In2PAs (P-3m1) | LDA | N(E) within ~0.4 eV of E_F 0.420 states/eV per atom
ZrIrCuAl (P4/nmm) | PBEsol | N(E) within ~0.4 eV of E_F 0.506 states/eV per atom | energy relative to the ordered F-43m structure 71.73 meV atom⁻¹
Sc2In2Al3Sb7 (Cm) | LDA | N(E) within ~0.4 eV of E_F 0.482 states/eV per atom
Cr5B3 (I4/mcm), +0.75% equibiaxial strain in (001) | SCAN+rVV10 | N(E) within ~0.4 eV of E_F 0.741 states/eV per atom | total energy per atom referenced to zero strain 1.931 meV atom⁻¹ | avg. in-plane stress (+ = tension) 4.779 GPa